Calculated properties

r2SCAN+rVV10 gives a surface F atom (bonded to Si of the adsorbate; 0.1 Å above the adsorbate-free surface's top heavy atom) beside reacted SiH2I2 (split into FH2ISi (with F from the slab, with no bond to the surface) and I (on Zn)) on fluorinated wurtzite ZnO(10-10), with 11.9 F per nm² (coverage 0.75 per nm²) (remark: the surface is metastable, as it has a lower form; other products may be lower) a fluorine–silicon bond distance to the adsorbate of 1.63 Å. HSE06 at r2SCAN's lattice predicts that F on O's site next to P on Si's site in Si2N2O in Cmc21 (charge -2, C1 symmetry) has a bond length r(F–Si) in the defect centre of 1.575 Å.